CuGa2PSe2 (I-4m2) by r²SCAN+D3(BJ)-ATM => calculated electronic band gap 0.62 eV
La2Mn3RhP4 (P-4m2), Cu incorporated on the Mn sublattice (Cu_Mn) (site 3 of 3), 1 out of 9 by r²SCAN+rVV10 (remark: doubtful: the cells may be in different spin or electronic states, so their differences needn't come from the stated change) => density of states within about 0.4 eV of the Fermi energy 0.598 states/eV per atom, cell spin magnetic moment 28.54 μ_B